Computed values

Q: What does TPSS give for tetragonal Ga2At3 [I4_1/amd, tetragonal] ((110) plane strained biaxially by +1.5%) (remark: doubtful)?
A: The density of states within about 0.2 eV of the Fermi level is 0.141 states/eV per atom.

Q: What does DFT (PBEsol) give for cubic TiPdCuGa [F-43m, cubic]?
A: The lowest optical phonon at the zone centre (negative if imaginary) is 119.0 cm⁻¹.

Task: estimate the RPA@r²SCAN result for ReTiB2 [Amm2].
Answer: energy of formation -0.70 eV per atom

Task: estimate the DFT (PBEsol) result for orthorhombic Ga2Al2As3P [Cmm2, orthorhombic].
Answer: volume 22.1 Å³ per atom

Task: estimate the rVV10 result for monoclinic TeBr3 [Cm, monoclinic] (under 0.5 GPa).
Answer: volume 32.9 Å³ per atom

Task: estimate the PET-MAD-S 1.6 (machine-learned potential) result for trigonal Rb2LuScS4 [P-3m1, trigonal] (remark: without LO-TO splitting).
Answer: top optical phonon 349 cm⁻¹

Q: What does vdW-DF2 give for hexagonal BaPt3Ag2 [P6/mmm, hexagonal]?
A: The density of states within about 0.2 eV of the Fermi level is 0.354 states/eV per atom.

Task: estimate the HSEsol+SOC result for hexagonal Mo2RhC [P6_3/mmc, hexagonal].
Answer: calculated band gap 0.00 eV